Computed values

Task: estimate the r2SCAN meta-GGA result for rock-salt RbF (Fm-3m).
Answer: bulk modulus 30 GPa
In the lab, it shows a bulk modulus of 26.68 GPa (NaCl structure, ultrasonic).

Task: estimate the r2SCAN meta-GGA result for Ti₅Ca₂O₁₂ (P-1).
Answer: bulk modulus 167 GPa

Q: What does r2SCAN+U give for Mn₂BeF₆ (Ccce)?
A: The bulk modulus is 99 GPa.

Task: estimate the r2SCAN meta-GGA result for Rh₄VNb₂LiSb₃Te (P-42m).
Answer: bulk modulus 138 GPa

Task: estimate the r2SCAN+U result for VFeTm₄O₁₀ (P1).
Answer: bulk modulus 161 GPa

Task: estimate the r2SCAN meta-GGA result for MgTb₂S₄ (Cmc2₁).
Answer: bulk modulus 76 GPa

Task: estimate the r2SCAN meta-GGA result for SrRbSi₂NH₆F₂₂ (P1).
Answer: bulk modulus 13 GPa

Q: What does r2SCAN+U give for Mo₃YO₆ (Ia-3)?
A: The bulk modulus is 174 GPa.

Q: What does r2SCAN meta-GGA give for Ni₂FeGe₂As (Pnma)?
A: The bulk modulus is 121 GPa.

Q: What does r2SCAN+U give for TiCrO₃ (P-1)?
A: The bulk modulus is 214 GPa.

Task: estimate the r2SCAN meta-GGA result for Ni₃LuH (Pm-3m).
Answer: bulk modulus 158 GPa

Task: estimate the r2SCAN meta-GGA result for Tm₂S₃ (P6₃/mcm).
Answer: bulk modulus 25 GPa

Task: estimate the r2SCAN meta-GGA result for Bh CoPt (P-6m2).
Answer: bulk modulus 242 GPa

Q: What does r2SCAN+U give for Ni₃CuO₄ (C2/m)?
A: The bulk modulus is 198 GPa.

Q: What does r2SCAN+U give for Cu₃O₂ (Cmmm)?
A: The bulk modulus is 85 GPa.

Task: estimate the r2SCAN meta-GGA result for Al₈Fe₃Mn (P4/mmm).
Answer: bulk modulus 148 GPa